Simulation summary

an isolated pair of neutral N and Cr atoms, lowest electronic state found, positive if the Cr end is positive by scalar-relativistic r2SCAN -> dipole moment function μ(R) at R = 1.4 Å 2.31 D
isolated neutral Na–Pb atom pair, lowest state identified, negative values mean the lead end is negative by scalar-relativistic r2SCAN -> dipole moment function μ(R) at R = 1.2 Å -0.55 D, dipole moment function μ(R) at R = 1.3 Å -0.69 D, dipole moment function μ(R) at R = 1.4 Å -0.94 D, dipole moment function μ(R) at R = 1.5 Å -1.31 D, dipole moment function μ(R) at R = 1.6 Å -1.77 D, dipole moment function μ(R) at R = 1.8 Å -2.84 D
an isolated pair of neutral He and In atoms, lowest electronic state found, positive if the In end is positive by scalar-relativistic r2SCAN -> dipole moment function μ(R) at R = 2.2 Å -0.72 D, dipole moment function μ(R) at R = 2.4 Å -0.49 D, dipole moment function μ(R) at R = 2.6 Å -0.33 D, dipole moment function μ(R) at R = 2.8 Å -0.22 D
gaseous Hf(SiH3)(OMe)3 by PBE0-D3(BJ) -> permanent dipole moment 3.99 D, HOMO level -6.67 eV, theoretical HOMO–LUMO gap 6.20 eV, ZPE 388.5 kJ/mol, S°(298 K) 538 J/(mol K), strongest IR band position (harmonic) 1219 1/cm
isolated neutral S–Ru atom pair, lowest state identified, negative values mean the ruthenium end is negative by scalar-relativistic r2SCAN -> dipole moment function μ(R) at R = 2 Å 3.35 D
gaseous Li(OAc), name: (acetato)lithium by ωB97M-V without VV10//ωB97X-D3(BJ) -> total dipole moment 3.29 D
gaseous As(SiMe3)Cl2, name: dichloro(trimethylsilyl)arsine by ωB97M-V without VV10//ωB97X-D3(BJ) -> total dipole moment 3.34 D
gaseous BF2(OH) by PBE0-D3(BJ) -> permanent dipole moment 1.95 D, HOMO level -10.78 eV, theoretical HOMO–LUMO gap 10.30 eV, ZPE 65.3 kJ/mol, S°(298 K) 272 J/(mol K), strongest IR band position (harmonic) 1445 1/cm
gaseous TeMe(vinyl), name: methyl(vinyl)tellurium by ωB97M-V without VV10//ωB97X-D3(BJ) -> total dipole moment 0.93 D
an isolated pair of neutral P and Ag atoms, lowest electronic state found, positive if the Ag end is positive by scalar-relativistic r2SCAN -> dipole moment function μ(R) at R = 0.25 Å -1.14 D, dipole moment function μ(R) at R = 0.3 Å -0.93 D, dipole moment function μ(R) at R = 0.35 Å -1.21 D, dipole moment function μ(R) at R = 0.4 Å -1.19 D, dipole moment function μ(R) at R = 0.45 Å -0.76 D, dipole moment function μ(R) at R = 0.5 Å -0.10 D
gaseous SiCpCl2, name: dichloro(cyclopentadienyl)silicon by ωB97M-V without VV10//ωB97X-D3(BJ) -> total dipole moment 1.74 D
gaseous Ga2(C8H14BO)2(tBu)4 (C8H14BO has SMILES [O-]B1C2CCCC1CCC2), from the crystal with space group P1, 1 formula unit per primitive cell by rev-vdW-DF2 -> total dipole moment 0.07 D, mean Ga–O bond distance 2.033 Å, mean Ga–C bond distance 2.033 Å
gaseous Ni(C6H14PSe2)2 (C6H14PSe2 has SMILES CC(C)P(=[Se])([Se-])C(C)C), from the crystal with space group P21/c, 2 formula units per primitive cell by rev-vdW-DF2 -> total dipole moment 0.00 D, smallest harmonic vibrational wavenumber ν̃_min 4 1/cm, mean Ni–Se bond distance 2.358 Å
gaseous Ru(PhEt)(chd), PhEt: ethylbenzene, chd: 1,3-cyclohexadiene by ωB97X-D3(BJ) -> permanent dipole moment 2.20 D
gaseous Ni(CO)3(NCMe), NCMe: acetonitrile by PBE0-D3(BJ) -> permanent dipole moment 6.87 D, HOMO level -6.47 eV, theoretical HOMO–LUMO gap 5.64 eV, ZPE 186.3 kJ/mol, S°(298 K) 462 J/(mol K), strongest IR band position (harmonic) 2105 1/cm
gaseous NbCl4(NEtMe) by PBE0-D3(BJ) -> permanent dipole moment 5.14 D, HOMO level -7.95 eV, theoretical HOMO–LUMO gap 4.45 eV, ZPE 304.6 kJ/mol, S°(298 K) 500 J/(mol K), strongest IR band position (harmonic) 377 1/cm
isolated neutral K–I atom pair, lowest state identified, negative values mean the iodine end is negative by scalar-relativistic r2SCAN -> dipole moment function μ(R) at R = 0.6 Å -2.23 D, dipole moment function μ(R) at R = 0.7 Å -0.18 D, dipole moment function μ(R) at R = 0.8 Å -0.78 D, dipole moment function μ(R) at R = 0.9 Å -2.44 D, dipole moment function μ(R) at R = 1 Å -2.64 D, dipole moment function μ(R) at R = 1.1 Å -2.46 D
gaseous Mo(iPrCp)H2, name: dihydrido(isopropylcyclopentadienyl)molybdenum by ωB97M-V without VV10//ωB97X-D3(BJ) -> total dipole moment 3.66 D
gaseous SiH2ClSiH2Cl by ωB97X-D3(BJ) -> permanent dipole moment 0.00 D
gaseous Ir(C2H4)2Cp by ωB97X-D3(BJ) -> permanent dipole moment 1.51 D
gaseous MoH2(HCOO)Cp by ωB97X-D3(BJ) (remark: a ground state's spin is unsure) -> permanent dipole moment 3.00 D
gaseous InH2(NEt2) by PBE0-D3(BJ) -> permanent dipole moment 0.55 D, HOMO level -5.97 eV, theoretical HOMO–LUMO gap 4.77 eV, ZPE 394.7 kJ/mol, S°(298 K) 404 J/(mol K), strongest IR band position (harmonic) 1827 1/cm
gaseous MoO2Cl2 by ωB97X-D3(BJ) -> permanent dipole moment 1.02 D
gaseous AlCl2(SMe), name: dichloro(methanethiolato)aluminium by ωB97M-V without VV10//ωB97X-D3(BJ) -> total dipole moment 1.95 D